Computed values

We ran GGA-PBEsol on TiSnS3Se (C2/m) and found that its bulk modulus is 40 GPa.

When Ti4RhAg (P4/mmm, #123) is calculated with GGA-PBEsol, the resistivity times mean free path, ρλ (in the basal plane) is 13.44 10⁻¹⁶ Ω m², the resistivity times mean free path, ρλ (along c) is 21.77 10⁻¹⁶ Ω m², the Poisson's ratio (Hill average) is 0.304, the longitudinal speed of sound in a polycrystal is 5.756 km/s, the transverse speed of sound in a polycrystal is 3.052 km/s and the elastic Debye temperature is 404.4 K.

We ran RPA@r²SCAN on ordered Sn0.25Si0.625Ge0.125 (Pm, #6) and found that its energy of mixing from SnGe3 and SnSi3 in the R3m structure is 7.806 meV/atom.

When ordered Cd0.4Zn0.6Te (R3m, #160) is calculated with PET-OMAD-S (machine-learned potential), the shear modulus (Hill average) is 18.35 GPa, the Young's modulus (Hill average) is 48.31 GPa, the elastic constant C11 is 68.52 GPa, the elastic constant C12 is 33.14 GPa, the elastic constant C13 is 27.07 GPa and the elastic constant C33 is 84.13 GPa.

When ordered In0.6Al0.4As0.2Sb0.8 (R3m, #160) is calculated with HISS, the theoretical smallest direct gap is 0.655 eV.

When YNi4In (F-43m) is calculated with r²SCAN+rVV10, the theoretical band gap is 0.00 eV.

When CoPd3 (P4/mmm, #123) (+2% (001) biaxial strain) is calculated with HSE06 hybrid DFT, the volume is 14.4 Å³ per atom.

When Cs2S2O5 (P1) is calculated with r2SCAN meta-GGA, the elastic Debye temperature is 146.9 K.